Calculated properties

6-atom gold cluster on the (111) surface of copper, most stable cluster geometry obtained, surface reaction not included; r²SCAN+rVV10 (remark: this method missed its lab check; a larger cell may hold a lower, longer shape); energy gain per atom on clustering of isolated adatoms (positive if clustering is favorable) 0.22 eV; energy to remove one atom from the cluster as an isolated adatom 0.46 eV; energy per atom relative to the bulk metal 0.14 eV; cluster binding energy per atom with respect to atoms in vacuum (> 0 if bound) 3.68 eV; energy to split into supported clusters of 4 and 2 atoms 0.69 eV; energy to split into supported clusters of 3 and 3 atoms 0.54 eV
sodium interstitial in amorphous Na2Si2O5, charge state +1, averaged over cells; r2SCAN meta-GGA (remark: a learned potential made the glass); Bader charge of sodium (Na) at the beginning of the diffusion hop 0.91 e; total magnetization at the starting point of the migration path 0 Bohr magnetons; d_min(Na–X), X = any atom, migration initial state 2.33 angstrom; elastic strain energy of the glass network at the start of migration 1.29 eV
c-Si, Ir substitutional, charge 0, spin 1/2, about C3v symmetry, nucleus: Ir with 4 Si at 2.31 to 2.34 Å, part of the defect and with the most spin; PBEsol on HSE06 geometries; net spin within the atom's Voronoi cell 0.159 electrons
amorphous In-Ga-Zn oxide (In:Ga:Zn = 2:1:1), In atom (with a share of the trapped electrons; neighbours O at 2.16, 2.21, 2.22 and 2.34 Å; nearest metal In at 2.83 Å; 3.59 Å from the defect) at interstitial H (charge -1; as a hydroxyl; nearest metals Zn at 2.3 Å, In at 2.6 Å, In at 2.7 Å, In at 3.0 Å and In at 3.0 Å); r²SCAN ΔSCF (remark: not checked against measurements; a learned potential made the glass; it may ionize in a larger cell; metals trap two of the electrons, and in HSE06 such forms are almost never as stable as charge +1; without the cell's charged background, about 0.2 eV higher per unit of positive charge); In 3d core-level binding energy shift relative to the In average in the defect-free film -0.67 eV
amorphous 5:1:3 indium-gallium-zinc oxide, In atom (with a share of the trapped electrons; neighbours O at 2.13, 2.23, 2.29, 2.31 and 2.50 Å; nearest metal In at 2.98 Å; 1.99 Å from the defect) at an O vacancy (charge 0; the missing O was bonded to 2 In, 1 Ga and 1 Zn; nearest metals In at 1.6 Å, In at 2.0 Å, Zn at 2.5 Å, Ga at 2.8 Å and Zn at 3.6 Å); r²SCAN ΔSCF (remark: not checked against measurements; a learned potential made the glass); In 3d core-level binding energy shift relative to the In average in the defect-free film -0.08 eV
pseudomorphic Mo on Al(111), 3 monolayers; r²SCAN+rVV10; E_vac − E_F 4.62 eV; shortest bond from the contact layer to a substrate Al atom 2.73 angstrom; abs(m_s) per atom in the topmost layer, Hirshfeld partitioning 0.00 Bohr magnetons; d-band center of the top layer relative to the Fermi level -0.13 eV
SiO2 (amorphous), reaction Si-O + H2S → Si-SH + H-O of one molecule with one Si-O bond, local geometry of one site selected for a low transition state: Si–O 1.64 Å, Si–O–Si 128°, 4 O nearest neighbours at the attacked Si, 2 Si at the leaving O; transition-state theory on r²SCAN+rVV10 (remark: not checked against measurements; a learned potential made the glass; may be several orders of magnitude too high; no tunnelling or back reaction); common logarithm of the rate constant in s⁻¹ at T = 25 °C, given a molecule neighboring the bond -10.3; reaction rate per bond at 25 °C in equilibrium with a gas reservoir at 1 bar (log10 of the value in s⁻¹) -12.1
gaseous Ru(EtCp), name: (ethylcyclopentadienyl)ruthenium; PBE0-D3(BJ)//ωB97X-D3(BJ) (remark: not checked against measurements); AIE 5.50 eV; EA (vertical) 0.47 eV
CH3CCH3 on (131)-oriented C54 TiSi2 with a mixed Si/Ti terminating layer (crystal axes chosen so that a < b < c); r²SCAN+rVV10//rev-vdW-DF2 (remark: the same calculation in rev-vdW-DF2 missed its lab check); reaction energy of formation from gaseous CH4 and gaseous H2 1.81 eV
peroxide-type STH defect (q = +2) in a-InGaZnO4 (low density, 5.24 g cm⁻³), localized within a few Å of an O site at the valence band maximum, originally coordinated by two Zn (1.83, 1.90 Å) and one In (2.11 Å); HISS (remark: a learned potential made the glass; not checked against measurements, and a related check on crystals missed; one site in one model); (2+/0) transition level below the conduction band 2.59 eV; (2+/0) transition level above the valence band 0.85 eV
wurtzite GaN alloyed with Zn and W at 12.5% and 4.17% of the cation sites, respectively, 0 GPa, Ga40Zn6W2N48 quasirandom supercell, single configuration; r²SCAN+rVV10; mass per unit volume 6.334 g/cm³; effective IR-active phonon frequency for E ⊥ c 513 cm-1; effective IR-active phonon frequency for E ∥ c 476 cm-1
a-Al2O3 slab with 7.2 surface OH per nm², reaction MoO2Br2 → MoO2Br* + Br* at a full inhibitor layer of acetylacetone (enol) (bound by Hacac + OH* → C5H7O2* + H2O; 3.6 per nm²), less one molecule per cell,, 1.11 nm² surface unit cell; r²SCAN+rVV10 (remark: not checked against measurements; a product has no bond to the surface, and might desorb; one patch of a glass that a learned potential made; the slab has a lower form); reaction energy to the adsorbed products, relative to the separated reactants -1.18 eV
pristine (100) surface of TiN, reaction RuO4 → RuO3* + O* at a full inhibitor layer of HCOOH (bound by HCOOH → CHO2* + ½ H2; 5.6 per nm²), less one molecule per cell,, 1.78 nm² surface unit cell; r²SCAN+rVV10; net Bader charge of the reacting Ti atom at the TS 2.04 e; net Bader charge of the reacting Ru atom at the TS 1.68 e; net Bader charge of the reacting O atom at the TS -0.93 e
aqueous [Pd(C3H4N2)(H2O)3]²⁺, square planar, singlet, ligand bound by 1 ring N, protonated at ring N; ligand, in any protonation state: imidazole; ωB97M-V/SMD//B3LYP-D4 with no outer waters; Pd-N(ring) bond order (Wiberg) 0.50; WBI_min(Pd–OH2) 0.26; maximum Pd–OH₂ Wiberg bond index 0.32
Si(nPr)(OMe)3 adsorbed on amorphous Si3N4 with 4.3 NH2 and 4.3 NH per nm², 0.43 intact molecules per nm²; ωB97M-V//r²SCAN+rVV10 (remark: not checked against measurements; one small patch, and a learned potential made the glass; the surface is metastable, as it has a lower form); ΔE_ads (negative means binding) -0.97 eV
bare, unpassivated (110) RuAl, surface Ru atom (bonded to 6 Al and 4 Ru, and to Sn of the adsorbate; level with the adsorbate-free surface's top heavy atom) beside reacted SnCl4 (split into Cl2Sn (on Ru) and 2 × Cl (on Al and Ru)), areal coverage of 1.00 per square nanometer; r²SCAN ΔSCF on r²SCAN+rVV10 geometries (remark: its lab check passed, but had no case like this; its calibration, in a metal, may not carry over; other products may be lower); binding energy E_b of the ruthenium 3d5/2 level with respect to the Fermi energy after calibration to one experimental line 278.82 eV